First-principles data

Calculations on cubic Ga3S4 (gallium sulfide) [Fd-3m] with DFT-r2SCAN yield a net magnetization of 0.00 Bohr magnetons per atom.
Calculations on orthorhombic intermetallic Cu2In3Sn [Fmm2] with DFT-PBEsol yield a net magnetization of 0.00 Bohr magnetons per atom.
Calculations on orthorhombic K2SrHgSb2 (potassium strontium mercury antimonide) [Pmc21] with r2SCAN+rVV10 yield a net magnetization of 0.00 Bohr magnetons per atom.
Calculations on rhombohedral Si2Te3 [R3] with DFT-HSE06 yield a net magnetization of 0.00 Bohr magnetons per atom.
With DFT-r2SCAN, we obtain for hexagonal YTaN2 (yttrium tantalum nitride) [P63/mmc] a net magnetization of 0.00 Bohr magnetons per atom.
Calculations on orthorhombic Pd5Au2O8 (palladium gold oxide) [Fdd2] with DFT-r2SCAN yield a net magnetization of 0.00 Bohr magnetons per atom.
With r2SCAN+rVV10, we obtain for orthorhombic CdGeTe2 [Pnma] a net magnetization of 0.00 Bohr magnetons per atom.
Calculations on Sc2TeO6 [P42/mnm] with DFT-r2SCAN yield a net magnetization of 0.00 Bohr magnetons per atom.